- LiF [Fm-3m]: EOM-CCSD mean energy of the F centre's absorption band by EOM-CCSD 5.74 eV, photon energy of the lowest part of the F centre's band by EOM-CCSD 5.74 eV, splitting of the F centre's band by EOM-CCSD 0.00 eV
- Ba<sub>11</sub>PbBi<sub>8</sub>Te<sub>4</sub>O<sub>36</sub> [P1, No. 1]: DFT-r2SCAN calculated band gap 2.7 eV
- AlNbO3 [P-6m2]: DFT-r2SCAN volume 10 Å³ per atom
- AgCoSbTe<sub>3</sub> [P2<sub>1</sub>, No. 4], (0 0 1) slab, no spin: r2SCAN+rVV10 surface energy 0.5 J/m²
- KCuZrSe<sub>3</sub> [Cmcm, No. 63], elements: metals: DFT-r2SCAN energy of the cheapest swap of two unlike atoms 2.03 eV
- BeSiB<sub>2</sub>P<sub>4</sub> [I-4, No. 82], (1 1 2) slab: DFT-r2SCAN (remark: may be polar) surface energy 1.7 J/m²
- LiZr<sub>2</sub>Ge<sub>2</sub>PS [P4/nmm, No. 129]: DFT-r2SCAN calculated band gap 0.0 eV
- BiRuS [P2<sub>1</sub>/c, No. 14], (2 1 -1) slab: DFT-r2SCAN surface energy 1.1 J/m²
- AcRhSi<sub>3</sub> [C2/m, No. 12]: DFT-r2SCAN formation energy -0.7 eV per atom
- PdPt<sub>4</sub>SiSb [P4/mmm, No. 123]: DFT-r2SCAN formation energy -0.5 eV per atom
- LaAgTe<sub>2</sub> [R-3m, No. 166]: r2SCAN+rVV10 net magnetic moment 0.0 μB per atom
- K8Tl3Nb2O6F9 [I4/mmm]: DD-RSH-CAM with spin-orbit coupling calculated band gap 4.4 eV
- HgZn<sub>2</sub>Si<sub>3</sub>As<sub>6</sub> [C2, No. 5], (3 0 -1) slab: DFT-r2SCAN surface energy 0.7 J/m²
- Zn2Ga2S5 [P1], (-124) surface: DFT-r2SCAN surface energy 0.6 J/m²
- RhTaO<sub>4</sub> [Pca2<sub>1</sub>, No. 29]: HSEsol calculated band gap 3.0 eV
- Zr<sub>3</sub>SiO<sub>8</sub> [I-42m, No. 121], point defect Li<sub>i</sub>: the study of a defect (r2SCAN, against HSE06's band edges, with one trapped carrier's self-interaction removed) defect's formation energy in mid-gap, under the growth that favours it 0.28 eV, mid-gap cost of interstitial Li from its element -0.95 eV
- Sc2BiYS6 [R3]: the study of doping limits (r2SCAN, against HSE06's band edges) p-type doping limit above the valence-band top 0.21 eV, n-type doping limit below the conduction-band bottom 0.88 eV, higher doping limit 0.88 eV
- Ba4Ge3O10 [P2/c]: DFT-r2SCAN density 5.41 g/cm³, cohesive energy 5.38 eV/atom
- Cs<sub>2</sub>Ga<sub>7</sub>Te [R-3m, No. 166]: r2SCAN+rVV10 formation energy -0.4 eV per atom
- Ni3Pt5 [Im-3m]: DFT-r2SCAN net magnetic moment 0.6 μB per atom
- MgAl<sub>2</sub>C<sub>2</sub> [P4<sub>2</sub>/nmc, No. 137]: HSEsol net magnetic moment 0.0 μB per atom
- ScMo2N3 [R32], (21-31) surface: DFT-r2SCAN surface energy 2.7 J/m²
- TaW<sub>2</sub>MoTcO<sub>15</sub> [P-1, No. 2]: DFT-r2SCAN density 5.67 g/cm³, energy above competing phases 10 meV/atom, cohesive energy 6.10 eV/atom
- Mg<sub>15</sub>O<sub>14</sub> [P4/mmm, No. 123]: DFT-r2SCAN net magnetic moment 0.0 μB per atom
- BeGeSb<sub>2</sub> [I-42d, No. 122]: derived from HSE06, and from the study of doping limits (r2SCAN+rVV10, against HSE06's band edges) span between the two doping limits 0.91 eV
- SeO2 [P212121]: r2SCAN+D4 density 4.18 g/cm³, energy above competing phases 24 meV/atom [experiment: SeO2 (selenolite, tetragonal, P42/mbc): density 4.161 g/cm³ (299 K, X-ray diffraction)]
- Zn<sub>3</sub>BeAlAsS<sub>4</sub> [P2<sub>1</sub>, No. 4], point defect P<sub>S</sub>: r2SCAN, against HSE06's band edges defect's deepest level, from the nearer band edge 1.05 eV, defect's acceptor level, above the valence-band top 1.05 eV, defect's classical barrier to capture 3.60 eV, peak energy of the acceptor's emission 2.20 eV
- CsCa<sub>2</sub>Cu<sub>9</sub>As<sub>5</sub> [P-6m2, No. 187]: DFT-r2SCAN volume 18 Å³ per atom
- Li<sub>2</sub>CdGeO<sub>4</sub> [Pmn2<sub>1</sub>, No. 31], point defect H<sub>i</sub>: the study of a defect in DD-RSH-CAM (with r2SCAN's lattice and size correction) interstitial hydrogen's donor level below the conduction-band bottom, by DD-RSH-CAM 0.44 eV, defect's acceptor level by DD-RSH-CAM, above the valence-band top 5.71 eV, defect's deepest level by DD-RSH-CAM, from the nearer band edge 0.44 eV, formation energy of interstitial H⁺ at the valence-band top, from H2 gas, by DD-RSH-CAM -3.49 eV
- Bi2OSe2 [P4/nmm]: r2SCAN+rVV10 density 8.22 g/cm³, energy above competing phases 31 meV/atom, cohesive energy 3.39 eV/atom
- BaCa<sub>2</sub>Cl<sub>6</sub> [P-31m, No. 162]: DFT-r2SCAN formation energy -2.8 eV per atom
- Ni<sub>9</sub>ZnGa<sub>8</sub> [P-31m, No. 162]: DFT-r2SCAN net magnetic moment 0.0 μB per atom